r2SCAN+U predicts that Mn$_2$V$_4$O$_{13}$ [C2/m] has a density of 3.76 g/cm³ and an energy above competing phases of 30 meV/atom. DFT-r2SCAN predicts that ThTi$_2$N$_4$ [I$\bar{4}$2d] has a density of 7.08 g/cm³, an energy above competing phases of 115 meV/atom and a cohesive energy of 6.56 eV/atom. r2SCAN+U gives BaLaTi$_2$O$_6$ [Fm$\bar{3}$m] a formation energy of -3.47 eV per atom. r2SCAN+U gives KMn$_4$NCl$_6$ [P3] a formation energy of -1.44 eV per atom. DFT-r2SCAN predicts that GdScTa$_2$B$_6$ [Amm2] has a density of 9.29 g/cm³, a cohesive energy of 6.82 eV/atom and a states at Fermi level of 0.25 per eV per atom. DFT-r2SCAN predicts that CrVO4 [C2] has a net magnetic moment of 0.50 μB per atom. PBE force theorem, mean field gives LaMnCuGe2 [I-4m2] (transition: Curie) a mean-field Curie temperature by the force theorem of 523 K. DFT-r2SCAN gives HfCoGa$_5$ [P4/mmm] a density of 8.88 g/cm³, an energy above competing phases of -20 meV/atom, a cohesive energy of 3.96 eV/atom and a states at Fermi level of 0.32 per eV per atom. DFT-HSE06 gives HgHfF$_6$ [R$\bar{3}$] a theoretical band gap of 5.81 eV. DFT-r2SCAN predicts that K$_2$BaHf$_2$S$_6$ [C2/m] has a volume of 28.0 Å³ per atom. DFT-r2SCAN gives Zr$_2$MnSi$_2$ [P4/mbm] a density of 5.71 g/cm³, a cohesive energy of 5.57 eV/atom and a states at Fermi level of 0.548 per eV per atom. r2SCAN+U gives PbFe2(AsO4)2(OH)2 [C2/m] a formation energy of -1.49 eV per atom.